Mg₃Ni₃MnO₈ (#12) by the RPA on the spins' coupling (on r2SCAN+U's orbitals) -> energy of antiparallel relative to parallel spins in the random phase approximation -65 meV per magnetic atom
Ca₃Mo₂O₇ (#9) by the RPA on the spins' coupling (on r2SCAN+U's orbitals) -> energy of antiparallel relative to parallel spins in the random phase approximation -73 meV per magnetic atom, J_RPA for the M–X–M superexchange path -18.3 meV
BiMn₂O₂(AsO₄) (#62) by the RPA on the spins' coupling (on r2SCAN+U's orbitals) -> energy of antiparallel relative to parallel spins in the random phase approximation -11 meV per magnetic atom
CaCoF₅ (#15) by the RPA on the spins' coupling (on r2SCAN+U's orbitals) -> energy of antiparallel relative to parallel spins in the random phase approximation -22 meV per magnetic atom, J_RPA for the M–X–M superexchange path -11.0 meV
MnGa2Se4 (I-4), u: 2.0 by the RPA on the spins' coupling (on r2SCAN+U's orbitals) (remark: too small to rank the orders) -> energy of antiparallel relative to parallel spins in the random phase approximation 0.0 meV per magnetic atom
MnP4O11 (P-1) by the RPA on the spins' coupling (on r2SCAN+U's orbitals) (remark: too small to rank the orders) -> energy of antiparallel relative to parallel spins in the random phase approximation 0.0 meV per magnetic atom
Ca6Co3RuO12 (R32) by the RPA on the spins' coupling (on r2SCAN+U's orbitals) -> energy of antiparallel relative to parallel spins in the random phase approximation -6 meV per magnetic atom
BaVSi2O7 (I4/m) by the RPA on the spins' coupling (on r2SCAN+U's orbitals) (remark: too small to rank the orders) -> energy of antiparallel relative to parallel spins in the random phase approximation -1 meV per magnetic atom
Mn₂Fe₃W(PO₄)₆ (#146) by the RPA on the spins' coupling (on r2SCAN+U's orbitals) -> energy of antiparallel relative to parallel spins in the random phase approximation -14 meV per magnetic atom
ilmenite-type MnSnO₃ by the RPA on the spins' coupling (on r2SCAN+U's orbitals) -> energy of antiparallel relative to parallel spins in the random phase approximation -12 meV per magnetic atom
inverse spinel CoFe₂O₄ (#74) by the RPA on the spins' coupling (on r2SCAN+U's orbitals) -> energy of antiparallel relative to parallel spins in the random phase approximation -204 meV per magnetic atom
Cd₂MnTe₃ (#119) by the RPA on the spins' coupling (on r2SCAN+U's orbitals) -> energy of antiparallel relative to parallel spins in the random phase approximation -23 meV per magnetic atom, J_RPA for the M–X–M superexchange path -5.6 meV
Zn₃MnS₄ (#115) by the RPA on the spins' coupling (on r2SCAN+U's orbitals) -> energy of antiparallel relative to parallel spins in the random phase approximation -72 meV per magnetic atom, J_RPA for the M–X–M superexchange path -18.1 meV
Cu(C4H4N2)(NO3)2·2H2O (C2/c) by the RPA on the spins' coupling (on r2SCAN+U's orbitals) (remark: too small to rank the orders) -> energy of antiparallel relative to parallel spins in the random phase approximation -2 meV per magnetic atom
NaMo₂(P₂O₇)₂ (#1) by the RPA on the spins' coupling (on r2SCAN+U's orbitals) (remark: too small to rank the orders) -> energy of antiparallel relative to parallel spins in the random phase approximation 0.0 meV per magnetic atom
Cr2O(PO4) (C2/c) by the RPA on the spins' coupling (on r2SCAN+U's orbitals) -> energy of antiparallel relative to parallel spins in the random phase approximation -93 meV per magnetic atom
InMoF6 (R-3) by the RPA on the spins' coupling (on r2SCAN+U's orbitals) (remark: too small to rank the orders) -> energy of antiparallel relative to parallel spins in the random phase approximation 0.0 meV per magnetic atom
cochromite (CoCr₂O₄) by the RPA on the spins' coupling (on r2SCAN+U's orbitals) -> energy of antiparallel relative to parallel spins in the random phase approximation -45 meV per magnetic atom, J_RPA for the M–X–M superexchange path -5.6 meV
Li2CrO3 (C2/c) by the RPA on the spins' coupling (on r2SCAN+U's orbitals) (remark: too small to rank the orders) -> energy of antiparallel relative to parallel spins in the random phase approximation -2 meV per magnetic atom
MnSn(BO3)2 (R-3) by the RPA on the spins' coupling (on r2SCAN+U's orbitals) (remark: too small to rank the orders) -> energy of antiparallel relative to parallel spins in the random phase approximation 0.0 meV per magnetic atom
CuC₅H₆O₄·H₂O (#14) by the RPA on the spins' coupling (on r2SCAN+U's orbitals) -> energy of antiparallel relative to parallel spins in the random phase approximation -12 meV per magnetic atom
angelellite (Fe4O3(AsO4)2) (P-1) by the RPA on the spins' coupling (on r2SCAN+U's orbitals) -> energy of antiparallel relative to parallel spins in the random phase approximation -146 meV per magnetic atom
CuMnCl₃ (#148) by the RPA on the spins' coupling (on r2SCAN+U's orbitals) (remark: too small to rank the orders) -> energy of antiparallel relative to parallel spins in the random phase approximation 0.0 meV per magnetic atom
HfV₃O₉ (#40) by the RPA on the spins' coupling (on r2SCAN+U's orbitals) (remark: too small to rank the orders) -> energy of antiparallel relative to parallel spins in the random phase approximation -1 meV per magnetic atom
CaMnSe2 (R-3m) by the RPA on the spins' coupling (on r2SCAN+U's orbitals) (remark: too small to rank the orders) -> energy of antiparallel relative to parallel spins in the random phase approximation -1 meV per magnetic atom
MnC₄H₂N₈·6H₂O (#2) by the RPA on the spins' coupling (on r2SCAN+U's orbitals) (remark: too small to rank the orders) -> energy of antiparallel relative to parallel spins in the random phase approximation 0.0 meV per magnetic atom
Fe2O(BO3) (P21/c) by the RPA on the spins' coupling (on r2SCAN+U's orbitals) -> energy of antiparallel relative to parallel spins in the random phase approximation -46 meV per magnetic atom
CoSb₂O₃Br₂ (#2) by the RPA on the spins' coupling (on r2SCAN+U's orbitals) (remark: too small to rank the orders) -> energy of antiparallel relative to parallel spins in the random phase approximation -3 meV per magnetic atom
Ca₂MnF₆ (#164) by the RPA on the spins' coupling (on r2SCAN+U's orbitals) (remark: too small to rank the orders) -> energy of antiparallel relative to parallel spins in the random phase approximation -4 meV per magnetic atom
Mn₂ZrF₈·6H₂O (#15) by the RPA on the spins' coupling (on r2SCAN+U's orbitals) (remark: too small to rank the orders) -> energy of antiparallel relative to parallel spins in the random phase approximation -2 meV per magnetic atom
FeVSbO₆ (#102) by the RPA on the spins' coupling (on r2SCAN+U's orbitals) -> energy of antiparallel relative to parallel spins in the random phase approximation -23 meV per magnetic atom
spinel MnFe₂O₄ by the RPA on the spins' coupling (on r2SCAN+U's orbitals) -> energy of antiparallel relative to parallel spins in the random phase approximation -161 meV per magnetic atom, J_RPA for the M–X–M superexchange path -20.2 meV